Computed values

compound	symmetry	method	result	measured
YNiIr2Si2	Imma	DFT (r2SCAN)	computed electronic band gap 0.00 eV	-
NaBa<sub>2</sub>AgH<sub>6</sub>	Fm-3m, no. 225	DFT (r2SCAN)	net magnetic moment μ 0.00 μB/atom	-
CaCrF4	P-1	r2SCAN+U	computed electronic band gap 2.92 eV	-
Rb₂KYBr₆	P4₂/m	r2SCAN+rVV10	mass density 3.82 g/cm^3; cohesive energy (E<sub>coh</sub>) 3.68 eV per atom	-
Co<sub>3</sub>O<sub>4</sub>	C2/m, no. 12	r2SCAN+U+rVV10	mass density 5.54 g/cm^3; energy relative to competing phases 237 meV atom⁻¹; D(E<sub>F</sub>) 0.23 per eV per atom	Co3O4 (spinel, Fd-3m): density = 6.05 g/cm³ (theoretical full density)
CaNiGe<sub>2</sub>O<sub>6</sub>	C2/c, no. 15	r2SCAN+U	computed minimum direct band gap 3.31 eV	-
Ca<sub>5</sub>Lu<sub>3</sub>As<sub>6</sub>	R3, no. 146	DFT (r2SCAN)	enthalpy of formation -1.41 eV per atom	-
ScMoO3	R3c	r2SCAN+U	energy relative to competing phases 28 meV atom⁻¹	-